First-principles data

PBE run on Ta2NbWO8 (P2/m, monoclinic) finished: volume = 12 Å³/atom
PBEsol run on WCrO6 (P4/mmm), at 3 GPa finished: volume = 13 Å³/atom